According to optB86b-vdW, hexagonal GaNiY (No. 187) has an electronic density of states near the Fermi level (within about 0.2 eV) of 0.775 states/eV per atom and an average electron speed at the Fermi level of 4.360 10⁵ m/s. According to WC, cubic InPdPtSc (No. 216) (biaxial ε∥ = -1.2%, (111) plane) has an electronic density of states near the Fermi level (within about 0.2 eV) of 0.475 states/eV per atom and an average electron speed at the Fermi level of 6.615 10⁵ m/s. At the HSE06 level, Y3Ir2Au (P4/mmm) shows an electronic density of states near the Fermi level (within about 0.2 eV) of 0.263 states/eV per atom. At the HSE06 level, orthorhombic CuTi2B2 (No. 65) shows an electronic density of states near the Fermi level (within about 0.2 eV) of 0.279 states/eV per atom. According to AM05, tetragonal In4NiIr (No. 123) (keeping the IrNiSn4 lattice) has an electronic density of states near the Fermi level (within about 0.2 eV) of 0.472 states/eV per atom. According to LAK, HfW2C3 (P-3m1) has an electronic density of states near the Fermi level (within about 0.2 eV) of 0.438 states/eV per atom. According to HSE06, cubic InZr3B (No. 221) has an electronic density of states near the Fermi level (within about 0.2 eV) of 0.439 states/eV per atom, an isotropic shear modulus μ (Hill approximation) of 92.47 GPa, an aggregate Young's modulus Y (VRH) of 221.9 GPa, a C11 of 280.6 GPa, a C12 of 44.69 GPa and a C44 of 78.52 GPa. According to PBEsol, Ga2N (P63mc) has an electronic density of states near the Fermi level (within about 0.2 eV) of 0.153 states/eV per atom. At the PBEsol+SOC level, KSmSe2 (R-3m) (at 1.5 GPa) shows an electronic density of states near the Fermi level (within about 0.2 eV) of 2.061 states/eV per atom, a largest single-site spin moment (m_max) of 5.145 Bohr magnetons and a maximum absolute m_orb over all atomic sites of 1.976 Bohr magnetons. At the HSE06 level, MgLaScCd (F-43m) (+2% uniaxial strain along [100]) shows an electronic density of states near the Fermi level (within about 0.2 eV) of 0.849 states/eV per atom, an average electron speed at the Fermi level of 3.043 10⁵ m/s, an energy relative to the unstrained structure of 2.386 meV/atom and an axial stress under uniaxial loading (tensile positive) of 1.434 GPa. At the HSE06 level, trigonal Ge3C (No. 156) shows an electronic density of states near the Fermi level (within about 0.2 eV) of 0.146 states/eV per atom. According to PBEsol, hexagonal Ga2C (No. 194) (keeping the Al2C lattice) has an electronic density of states near the Fermi level (within about 0.2 eV) of 0.111 states/eV per atom.